First-principles data

[transition-state theory on r2SCAN+rVV10] methylated amorphous SiO2 with 2.8 Si-CH3/nm² and 1.4 OH/nm² (model of SiOCH), reaction O-H* + SiMe2(nBu)(NMe2) → O-SiMe2(nBu)* + HNMe2 (SiMe2(nBu)(NMe2) = butyl(dimethylamino)dimethylsilane), lateral cell area 1.45 nm², under 10 Pa of gas (remark: this method missed its lab check on sticking probabilities; one patch of a glass that a learned potential made; the slab may have a lower form): Arrhenius activation energy of the reaction from the adsorbed state (250 °C) = 0.66 eV, log10 of the prefactor of the reaction from the adsorbed state in s⁻¹ (250 °C) = 11.4, log10 of the rate constant of the reaction from the adsorbed state in s⁻¹ (250 °C) = 5.0, log10 of the reverse rate constant in s⁻¹ (250 °C) = -0.8, log10 of the reaction probability per collision (250 °C) = -4.9
[ωB97M-V//ωB97X-D3(BJ)] cleavage of the SiF3–NH2 bond in gas-phase SiF3(NH2) (remark: not checked against measurements): bond dissociation energy at 0 K = 5.15 eV